Calculated properties

Q: What does DD-RSH-CAM give for the V(O) defect in rhombohedral NbLiO₃ in R3c (remark: further charges may be stable)?
A: The zero phonon line (hole capture at charge +1) is 4.77 eV, the relaxation energy (hole capture at charge +1) is 1.21 eV, the mean phonon energy (hole capture at charge +1) is 78 meV, the lower bound on the Huang Rhys factor (hole capture at charge +1) is 15.6, the classical barrier to nonradiative capture (hole capture at charge +1) is 2.62 eV and the emission peak if radiative (hole capture at charge +1) is 3.56 eV.